DFT results

Q: What does DFT (LDA) give for MgSnSe2 [P4/mmm] (remark: doubtful: it includes the strain energy of another functional's geometry)?
A: The E_mix (ref. SnSe and MgSe, both Fm-3m) is 81.87 meV atom⁻¹.